{"compound": "L12 Co₃Pt", "method": "r2SCAN", "calculated density [g cm⁻³]": 12.65, "energy relative to competing phases [meV atom⁻¹]": 33, "cohesive energy per atom [eV atom⁻¹]": 5.05, "electronic density of states at the Fermi level N(EF) [per eV per atom]": 0.61}
{"compound": "Nb4 Ni1 S8", "space_group": "P6₃/mmc", "method": "r²SCAN+rVV10", "calculated density [g cm⁻³]": 4.99, "energy relative to competing phases [meV atom⁻¹]": -9, "cohesive energy per atom [eV atom⁻¹]": 5.58, "electronic density of states at the Fermi level N(EF) [per eV per atom]": 0.31}